When X1-La2SiO5(100)/cubic Fe(110) is calculated with r2SCAN+rVV10 (remark: this method missed its lab check), the electronic permittivity of the film along the normal is 3.68.
When trigonal Ca(OH)2(0001)/monolayer WS2 is calculated with r2SCAN+rVV10 (remark: this method missed its lab check), the electronic permittivity of the film along the normal is 2.49.
We ran r2SCAN+rVV10 on Pmc21 ScAlN2(110) on Fm-3m Al(110) (remark: carriers leaked into the film; this method missed its lab check) and found that its electronic permittivity of the film along the normal is 5.37.
When P4/nmm LaOCl(001) on Fm-3m Au(100) is calculated with r2SCAN+rVV10 (remark: this method missed its lab check), the electronic permittivity of the film along the normal is 3.95.
We ran r2SCAN+rVV10 on orthorhombic ScAlN2(010)/cubic RuAl(110) (remark: this method missed its lab check) and found that its electronic permittivity of the film along the normal is 5.24.
We ran r2SCAN+rVV10 on tetragonal HfO2(100) (distorted by relaxation)/cubic RuAl(110) (remark: this method missed its lab check) and found that its electronic permittivity of the film along the normal is 4.89.
We ran r2SCAN+rVV10 on cubic SrF2(110)/fcc Pd(110) (remark: this method missed its lab check) and found that its electronic permittivity of the film along the normal is 2.18.
We ran r2SCAN+rVV10 on cubic C(110)/rutile RuO2(100), which rearranged (remark: this method missed its lab check) and found that its electronic permittivity of the film along the normal is 5.92.
When orthorhombic AlGaN2(010)/bcc W(100) is calculated with r2SCAN+rVV10 (remark: this method missed its lab check), the electronic permittivity of the film along the normal is 4.75.
We ran r2SCAN+rVV10 on fluorite CaF2(110)/cubic FeCo(110) (remark: this method missed its lab check) and found that its electronic permittivity of the film along the normal is 2.21.
We ran r2SCAN+rVV10 on P21 HfZrO4(001) on Fm-3m TiC(100) (remark: this method missed its lab check) and found that its electronic permittivity of the film along the normal is 4.79.
We ran r2SCAN+rVV10 on SiO2(100) (P41212)/hexagonal Ru(10-11) (remark: this method missed its lab check) and found that its electronic permittivity of the film along the normal is 2.27.
We ran r2SCAN+rVV10 on SiO2(001) (I-42d) (distorted by relaxation)/bcc Ta(100) (remark: this method missed its lab check) and found that its electronic permittivity of the film along the normal is 2.30.
When zircon-type ZrSiO4(110)/cubic TiN(100) is calculated with r2SCAN+rVV10 (remark: this method missed its lab check), the electronic permittivity of the film along the normal is 3.83.
When triclinic HfZrO4(101)/cubic NiAl(110) is calculated with r2SCAN+rVV10 (remark: this method missed its lab check), the electronic permittivity of the film along the normal is 4.57.
When epitaxial Ba0.75Sr0.25O/Si(001), with 0 added O atoms is calculated with r2SCAN+rVV10 (remark: not checked against measurements), the electronic permittivity of the film along the normal is 3.89.